First-principles data

Ba3GeSe5 (I4/mcm)
functional: GLLB-SC
effective mass of electrons: 0.60 m_e

Y2RuAl (P4/mmm)
functional: revTPSS
volume: 21.2 Å^3/atom

YCrF6 (Fm-3m), on the lattice of YTiF6
functional: PET-OMat-S (machine-learned potential)
lowest zone-centre optic mode frequency (negative when imaginary): 64.00 cm-1

Al₂Ni₃As (R-3m, rhombohedral), in the unit cell of Mg₂Ni₃As
functional: DFT (LDA)
remark: doubtful: the average over energy may be far from the value at the Fermi level itself, and can even change the other way
N(E) within ~0.2 eV of E_F: 0.526 states/eV per atom

MgCuPdZn (F-43m)
functional: rSCAN
N(E) within ~0.2 eV of E_F: 0.311 states/eV per atom
mean carrier speed at the Fermi energy: 11.09 10⁵ m/s

Ra₄AsP₃H₄ (R3m, rhombohedral)
functional: TM
ΔE_f: -0.71 eV per atom

germanium monotelluride (GeTe) (Pnma, orthorhombic)
functional: PET-MAD-S 1.6 (machine-learned potential)
remark: doubtful: it includes the strain energy of another functional's geometry
ΔE_f: -0.02 eV per atom
measured: GeTe (R3m): formation enthalpy -7.8 kcal/mol (298 K)

Ta₄AlW₅ (P4/mmm, tetragonal)
functional: DFT-PBEsol
volume: 16.3 Å^3/atom